crystal	symmetry	system	theory	remark	result
K2HSBr	P2_1/m, #11	-	DFT-LDA	-	hole conductivity effective mass (directional harmonic mean) 1.404 m_0
ordered In0.4Ga0.6As	Imm2, #44	-	DFT (PBEsol)	-	Debye temperature derived from elastic moduli 287.0 K
ScBa2SbO6	Fm-3m, #225	-	DFT-LDA	doubtful: it includes the strain energy of another functional's geometry	formation enthalpy -3.05 eV per atom
GaAl4P5	I-4m2	-	r2SCAN meta-GGA	-	static dielectric constant ε_0 9.9
YAl2 (yttrium dialuminide)	P6/mmm, #191	(0001)-plane biaxial strain: +1%	r2SCAN meta-GGA	doubtful	total energy per atom referenced to zero strain 1.900 meV atom⁻¹
InGaNBi	P3m1, #156	-	rMS-RPBEl	-	calculated bandgap energy 0.00 eV
CaGa2S3Se	P1	-	r2SCAN meta-GGA	-	formation enthalpy -1.25 eV per atom
PtNO2F6	Cmmm, #65	under an applied pressure of 1.5 GPa	rVV10	-	V/N 12.3 Å^3/atom